At the PET-OMat-S (machine-learned potential) level, Nb<sub>3</sub>CoSb (#11) shows a shear modulus (VRH average) of 55.09 GPa, an E<sub>Hill</sub> of 146.8 GPa, a maximum zone-centre vibrational frequency of the computational cell of 344.5 cm⁻¹, an isotropic Poisson ratio (VRH) of 0.332, a polycrystalline longitudinal elastic wave velocity v<sub>l</sub> of 5.091 km s⁻¹ and a polycrystalline transverse sound velocity of 2.551 km s⁻¹.

At the MS-B86bl level, a sheet of Zr<sub>3</sub>TaSe<sub>7</sub>Te (#8) (1 layer) shows an electron work function of 4.90 eV.

As measured, WO3 (P21/c) has a band gap of 2.6 eV (n-type). According to DFT-HSE06, a Bi<sub>W</sub> center in tungstia (#113) (12.5% Bi) has a calculated largest energy gap near the Fermi level of 2.546 eV and a calculated ε(lowest unoccupied) − ε(highest occupied) of 0.000 eV.

At the MACE-MPA-0 (machine-learned potential) level, SrCoSeO<sub>6</sub> (#149) shows a K<sub>0</sub> of 96 GPa.

According to DFT-r2SCAN, the (110) surface of MoIr (P4/mmm) (7.7 Å film) has an average nearest-neighbor distance of 2.638 Å, a slab thickness d between the centres of the outermost atoms of 5.635 Å and a shortest interatomic distance of 2.623 Å.

At the DFT-HSE06 level, Zr<sub>2</sub>Sn (#140) shows a calculated band gap E<sub>g</sub> of 0.00 eV.

At the DFT-r2SCAN level, a Ti<sub>Nb</sub> center (14-fold site) in Ta<sub>2</sub>Nb<sub>2</sub>W<sub>7</sub>Mo (#156) (1 in 6) shows a cell parameter a of 4.530 Å, a unit-cell edge length c of 11.07 Å, an average distance from the impurity site to the 14 nearest atoms of 2.951 Å and a relative variation of the volume per atom of -0.385 %.

At the DFT-PBEsol level, Sc<sub>8</sub>P<sub>3</sub>Te<sub>3</sub>S (#166) shows an electronic density of states near the Fermi level (within about 0.4 eV) of 0.517 states/eV per atom.